First-principles data

compound, case, functional, shortest H(adsorbate)-Al(surface) bond length [Å], largest change in silicon-hydrogen bond length on adsorption [Å]
SiH4 adsorbed on the hydroxylated (1-102) surface of α-Al2O3 carrying 4.1 terminal and 4.1 bridging OH per nm², "coverage 0.82 per nm², intact", r2SCAN+rVV10, 1.87, 0.012